Calculated properties

Within SevenNet-l3i5+D3(BJ) (machine-learned potential), triclinic HfZrTi2O8 (P-1) is found to have an energy of mixing from HfTi3O8 and HfZr3O8 in the C2/m structure of 7.465 meV/atom.